Calculated properties

ωB97X-D3(BJ) predicts that the transition state for the gas-phase protolysis reaction W(CH3O)Cl4 + CH3OH → W(CH3O)2Cl3 + HCl (doublet path) has an interatomic distance R(H-Cl) of the incipient bond of 1.41 Å and a Mayer bond order of the forming H-Cl bond of 0.71.